Computed values

At the HSE06 level, zirconium on the tin site (ZrSn) in Sn2TiS6 [#164] (1/8 substitution) shows a calculated widest gap near the Fermi level of 1.227 eV and a calculated gap between filled and empty levels of 1.227 eV.

At the LDA level, ordered W0.25Mo0.75Te2 [#25] shows a calculated widest gap near the Fermi level of 0.677 eV and a calculated gap between filled and empty levels of 0.677 eV.

According to LAK, ordered PbZr0.5Ti0.5O3 [#107] has a calculated widest gap near the Fermi level of 2.826 eV and a calculated gap between filled and empty levels of 2.826 eV.

At the PBEsol level, a neutral Sc vacancy (site 3 of 4) in Sc5Al3N8 [Cmm2] (32-atom cell) shows a calculated widest gap near the Fermi level of 0.940 eV and a calculated gap between filled and empty levels of 0.000 eV.

At the LDA level, a neutral cadmium vacancy (VCd) (site 3 of 5) in HgCd5S6 [#6] (24-atom simulation cell) shows a calculated widest gap near the Fermi level of 0.714 eV and a calculated gap between filled and empty levels of 0.000 eV.

According to rSCAN, anatase HfO2 [I41/amd] has a calculated widest gap near the Fermi level of 5.045 eV and a calculated gap between filled and empty levels of 5.045 eV. As measured, HfO2 (monoclinic, P21/c) has a band gap of 5.7 eV.

According to r2SCAN, ordered ZnSi0.75Ge0.25N2 [#1] has a calculated widest gap near the Fermi level of 3.584 eV and a calculated gap between filled and empty levels of 3.584 eV.

At the PBE level, a neutral N vacancy in Al3InN4 [P-43m] (32-atom cell) (remark: doubtful: the moment doesn't fit the electron count, so bands are partly filled on this k-mesh) shows a calculated widest gap near the Fermi level of 2.508 eV and a calculated gap between filled and empty levels of 0.000 eV.